compound, case, method, remark, result
"Ru(0001), with a quarter layer of O in hcp hollows (2×2)", "tricarbonyl(trimethylenemethane)ruthenium adsorbed on a full inhibitor layer of (dimethylamino)trimethylsilane (bound by SiMe3(NMe2) → SiC3H9* + C2H6N*; 1.1 per nm²), less one molecule per cell,, 1.76 nm² cell", transition-state theory on rev-vdW-DF2//r2SCAN+rVV10, not checked against measurements; with estimated vibrations, Arrhenius activation energy of molecular desorption (250 °C) 2.53 eV; log10 of the rate constant of molecular desorption in s⁻¹ (150 °C) -9.4; log10 of the rate constant of molecular desorption in s⁻¹ (250 °C) -3.7; log10 of the rate constant of molecular desorption in s⁻¹ (350 °C) 0.2
bare TiN(100) slab, "MoCl5 adsorbed on a full inhibitor layer of pentanenitrile (bound by BuCN → C5H8N* + ½ H2; 2.8 per nm²), 1.78 nm² supercell", transition-state theory on optB88-vdW//r2SCAN+rVV10, not checked against measurements; with estimated vibrations, Arrhenius activation energy of molecular desorption (400 °C) 3.15 eV; log10 of the rate constant of molecular desorption in s⁻¹ (250 °C) -11.1; log10 of the rate constant of molecular desorption in s⁻¹ (400 °C) -4.3; log10 of the rate constant of molecular desorption in s⁻¹ (550 °C) 0.0
bare Rh(111), "tetrakis(dimethylamido)hafnium adsorbed on a full inhibitor layer of (dimethylamino)trimethylsilane (bound by SiMe3(NMe2) → SiC5H14N* + ½ H2; 2.0 per nm²), 0.99 nm² cell", transition-state theory on rev-vdW-DF2//r2SCAN+rVV10, not checked against measurements; its electronic state is in doubt; r2SCAN+rVV10's magnetism here may be an artefact; with estimated vibrations, Arrhenius activation energy of molecular desorption (250 °C) 0.75 eV; log10 of the rate constant of molecular desorption in s⁻¹ (150 °C) 10.1; log10 of the rate constant of molecular desorption in s⁻¹ (250 °C) 11.9; log10 of the rate constant of molecular desorption in s⁻¹ (350 °C) 13.0
bare (110) face of tungsten, "MoO2Cl2 adsorbed on a full inhibitor layer of aniline (bound by aniline → C6H6N* + ½ H2; 2.7 per nm²), less one molecule per cell,, 1.48 nm² supercell", transition-state theory on optB88-vdW//r2SCAN+rVV10, not checked against measurements; with estimated vibrations, Arrhenius activation energy of molecular desorption (400 °C) 5.08 eV; log10 of the rate constant of molecular desorption in s⁻¹ (250 °C) -30.9; log10 of the rate constant of molecular desorption in s⁻¹ (400 °C) -20.0; log10 of the rate constant of molecular desorption in s⁻¹ (550 °C) -13.1
bare (111) face of copper, "H2O adsorbed on a full inhibitor layer of CF3COOH (bound by CF3COOH → C2O2F3* + ½ H2; 6.1 per nm²), 1.48 nm² supercell", transition-state theory on rev-vdW-DF2//r2SCAN+rVV10, r2SCAN+rVV10 missed its lab check on layers' densities and losses; includes a rearrangement of the surface, Arrhenius activation energy of molecular desorption (250 °C) 0.61 eV; log10 of the rate constant of molecular desorption in s⁻¹ (150 °C) 9.5; log10 of the rate constant of molecular desorption in s⁻¹ (250 °C) 10.9; log10 of the rate constant of molecular desorption in s⁻¹ (350 °C) 11.9; log10 of the rate constant of molecular desorption in s⁻¹ (450 °C) 12.5
"SiC (4H polytype, (0001) surface, one H bound to each top Si)", "(1-ethyl-1,4-cyclohexadiene)(ethylbenzene)ruthenium adsorbed, 0.98 nm² supercell", transition-state theory on rev-vdW-DF2//r2SCAN+rVV10, not checked against measurements; crowded by its periodic images; on the hexagonally stacked one of this polytype's two terraces, Arrhenius activation energy of molecular desorption (250 °C) 0.62 eV; log10 of the rate constant of molecular desorption in s⁻¹ (150 °C) 10.5; log10 of the rate constant of molecular desorption in s⁻¹ (250 °C) 11.9; log10 of the rate constant of molecular desorption in s⁻¹ (350 °C) 12.8
a-SiO2 (4.1 OH/nm²), "HfCl4 adsorbed on a full inhibitor layer of phenol (bound by phenol + OH* → C6H5O* + H2O; 4.1 per nm²), less one molecule per cell,, 1.45 nm² supercell", transition-state theory on optB88-vdW//r2SCAN+rVV10, not checked against measurements; one patch of a glass that a learned potential made; the slab has a lower form; with estimated vibrations, Arrhenius activation energy of molecular desorption (250 °C) 0.64 eV; log10 of the rate constant of molecular desorption in s⁻¹ (150 °C) 8.8; log10 of the rate constant of molecular desorption in s⁻¹ (250 °C) 10.3; log10 of the rate constant of molecular desorption in s⁻¹ (350 °C) 11.3
bare (110) face of molybdenum, "MoF6 adsorbed on a full inhibitor layer of (dimethylamino)trimethylsilane (bound by SiMe3(NMe2) → SiC5H14N* + ½ H2; 2.0 per nm²), less one molecule per cell,, 1.54 nm² supercell", transition-state theory on optB88-vdW//r2SCAN+rVV10, not checked against measurements; with estimated vibrations, Arrhenius activation energy of molecular desorption (400 °C) 3.38 eV; log10 of the rate constant of molecular desorption in s⁻¹ (250 °C) -16.4; log10 of the rate constant of molecular desorption in s⁻¹ (400 °C) -9.1; log10 of the rate constant of molecular desorption in s⁻¹ (550 °C) -4.5
a-InGaZnO4 (6.9 OH/nm²), "tricarbonyl(trimethylenemethane)ruthenium adsorbed on a full inhibitor layer of aniline (bound by aniline + OH* → C6H6N* + H2O; 4.3 per nm²), less one molecule per cell,, 1.16 nm² supercell", transition-state theory on r2SCAN+rVV10, not checked against measurements; one patch of a glass that a learned potential made; the slab has a lower form; with estimated vibrations, Arrhenius activation energy of molecular desorption (250 °C) 0.58 eV; log10 of the prefactor of molecular desorption in s⁻¹ (250 °C) 17.6; log10 of the rate constant of molecular desorption in s⁻¹ (150 °C) 10.6; log10 of the rate constant of molecular desorption in s⁻¹ (250 °C) 12.0; log10 of the rate constant of molecular desorption in s⁻¹ (350 °C) 12.8
a-HfO2 (6.7 OH/nm²), "GaCl3 adsorbed on a full inhibitor layer of (dimethylamino)trimethylsilane (bound by SiMe3(NMe2) + H* → SiC3H9* + C2H7N; 2.5 per nm²), less one molecule per cell,, 1.19 nm² supercell", transition-state theory on HSE06-D3(BJ)//r2SCAN+rVV10, not checked against measurements; one patch of a glass that a learned potential made; with estimated vibrations, Arrhenius activation energy of molecular desorption (250 °C) 2.08 eV; log10 of the rate constant of molecular desorption in s⁻¹ (150 °C) -6.6; log10 of the rate constant of molecular desorption in s⁻¹ (250 °C) -1.9; log10 of the rate constant of molecular desorption in s⁻¹ (350 °C) 1.3
"Si0.5Ge0.5(100), with OH on each dimer's Si and H on its Ge, on alternate sides of the row", "RuO4 adsorbed, 1.22 nm² cell", transition-state theory on r2SCAN+rVV10, "not checked against measurements; a lower, reacted state exists; an electron probably moves on adsorption; one random arrangement of the alloy", Arrhenius activation energy of molecular desorption (250 °C) 0.74 eV; log10 of the prefactor of molecular desorption in s⁻¹ (250 °C) 15.9; log10 of the rate constant of molecular desorption in s⁻¹ (150 °C) 7.1; log10 of the rate constant of molecular desorption in s⁻¹ (250 °C) 8.8; log10 of the rate constant of molecular desorption in s⁻¹ (350 °C) 9.9; log10 of the rate constant of molecular desorption in s⁻¹ (450 °C) 10.7
"hydroxylated wurtzite ZnO(0001), with 5.6 bridging OH per nm²", "bis(ethylcyclopentadienyl)ruthenium adsorbed on a full inhibitor layer of aniline (bound by aniline + OH* → C6H6N* + H2O; 4.9 per nm²), less one molecule per cell,, 1.44 nm² cell", transition-state theory on optB88-vdW//r2SCAN+rVV10, not checked against measurements; the polar slab has an unscreened field; with estimated vibrations, Arrhenius activation energy of molecular desorption (250 °C) 0.78 eV; log10 of the rate constant of molecular desorption in s⁻¹ (150 °C) 8.9; log10 of the rate constant of molecular desorption in s⁻¹ (250 °C) 10.7; log10 of the rate constant of molecular desorption in s⁻¹ (350 °C) 11.9